formula & case & theory & remark & out-of-plane polar cation–anion displacement δ$_{z}$ in cation plane 1 [Å] & out-of-plane polar cation–anion displacement δ$_{z}$ in cation plane 2 [Å] & out-of-plane polar cation–anion displacement δ$_{z}$ in cation plane 3 [Å] & out-of-plane polar cation–anion displacement δ$_{z}$ in cation plane 4 [Å] & out-of-plane polar cation–anion displacement δ$_{z}$ in cation plane 5 [Å] & out-of-plane polar cation–anion displacement δ$_{z}$ in cation plane 6 [Å] \\
\hline
ferroelectric Pca2_1 ZrO$_{2}$(111) film sandwiched between Ru(0001) electrodes under short-circuit conditions & 6 cation planes thick, hcp Ru strained to fit the film, abrupt single-domain model, polarization counted from cubic fluorite, polarized from bottom to top, with one O vacancy just under cation plane 6 from the bottom (by its place in the cubic fluorite), on a site that is fourfold in the bulk, one per 46 Å², neutral cell, planes counted from the interface that the polarization points away from & r²SCAN+rVV10 & not checked against measurements & 0.14 & 0.16 & 0.15 & 0.15 & 0.13 & 0.40 \\
a shorted capacitor of polar (Pca21) Hf0.5Zr0.5O2 (001) between Si-ended CoSi2(001) electrodes & 8 cation planes thick, ordered alloy, fluorite-type CoSi2 strained to fit the film, abrupt single-domain model, polarization counted from cubic fluorite, with 1 O added for each outermost cation at its top interface, polarized away from the top interface, planes counted from the interface that the polarization points away from & r²SCAN+rVV10 & not checked against measurements; the electrode is strained by up to 5.1% & 0.31 & 0.28 & 0.29 & 0.29 & 0.30 & 0.30 \\
Pt(001)/PbTiO$_{3}$(001)/SrRuO$_{3}$(001) capacitor, listed top to bottom, with SrO-ended SrRuO$_{3}$ and tetragonal P4mm PbTiO$_{3}$, in short circuit & 17 cation planes thick, ending in TiO2, cubic perovskite SrRuO3 and fcc Pt strained to fit the film, abrupt single-domain model, polarized away from the top interface, planes counted from the interface that the polarization points away from & r²SCAN+rVV10 & not checked against measurements & 0.22 & 0.33 & 0.28 & 0.35 & 0.27 & 0.35 \\
a shorted capacitor of wurtzite Al0.67Sc0.33N (0001) between Co(0001) electrodes & 8 cation planes thick, ordered alloy with zigzag chains of the rarer cation, hcp Co strained to fit the film, abrupt single-domain model, planes counted from the interface that the polarization points away from & r²SCAN+rVV10 & not checked against measurements; an electrode reconstructed & 0.51 & 0.50 & 0.51 & 0.51 & 0.51 & 0.51 \\
short-circuited Pt(001)/PbTiO$_{3}$(001)/Pt(001) capacitor with a tetragonal P4mm film & 17 cation planes thick, ending in TiO2, fcc Pt strained to fit the film, abrupt single-domain model, with Al in place of all the outermost cations at its top interface, polarized toward the top interface, planes counted from the interface that the polarization points away from & r²SCAN+rVV10 & not checked against measurements & 0.24 & 0.36 & 0.29 & 0.38 & 0.29 & 0.38 \\
shorted MIM capacitor with a wurtzite Al$_{0.67}$Sc$_{0.33}$N(0001) dielectric and Nb(111) electrodes & 8 cation planes thick, ordered alloy with zigzag chains of the rarer cation, bcc Nb strained to fit the film, abrupt single-domain model, planes counted from the interface that the polarization points away from & r²SCAN+rVV10 & not checked against measurements; the electrode is strained by up to 5.3% & 0.54 & 0.50 & 0.50 & 0.50 & 0.50 & 0.51 \\
short-circuited TiN(111)/Al$_{0.67}$Sc$_{0.33}$N(0001)/TiN(111) capacitor with a wurtzite film and Ti-terminated electrodes & 8 cation planes thick, ordered alloy with zigzag chains of the rarer cation, rock-salt TiN strained to fit the film, abrupt single-domain model, polarized from bottom to top, with one added H atom in the layer of cation plane 3 from the bottom, one per 55 Å², neutral cell, planes counted from the interface that the polarization points away from & r²SCAN+rVV10 & not checked against measurements; the electrode is strained by up to 5.6% & 0.57 & 0.45 & 0.55 & 0.57 & 0.57 & 0.56 \\
wurtzite ZnO(0001) capacitor with shorted CoAl(110) electrodes & 8 cation planes thick, CsCl-type CoAl strained to fit the film, single domain, planes counted from the interface that the polarization points away from & r²SCAN+rVV10 & not checked against measurements; an interface reacted & 0.80 & 0.66 & 0.66 & 0.65 & 0.65 & 0.65 \\
short-circuited Ir(001)/KNbO$_{3}$(001)/Ir(001) capacitor with a tetragonal P4mm film & 16 cation planes thick, ending in NbO2 below and KO above, fcc Ir strained to fit the film, abrupt single-domain model, polarized toward the top interface, planes counted from the interface that the polarization points away from & r²SCAN+rVV10 & not checked against measurements & 0.02 & 0.14 & 0.14 & 0.10 & 0.15 & 0.09 \\